PBE gives tetragonal TlS (thallium monosulfide) in I4/mcm, #140 a CBM effective mass of 0.35 mₑ. As measured, it has an electron mass of 0.07 m_e (tetragonal).